CaMgCu (Cmcm) / r²SCAN / stiffness matrix element C44 15.9 GPa / stiffness matrix element C55 38.9 GPa / stiffness matrix element C66 23.1 GPa